DFT results

Calculations on a two-dimensional structure of monoclinic SnIrS₄ (space group P2/m, #10) (2 ML) with optB88-vdW yield an IP of 5.88 eV.
Calculations on tetragonal Ga₂GeSe(110) (space group I-42d, #122) (10.1-Å-thick slab) with HISS yield a calculated direct band gap of 1.653 eV.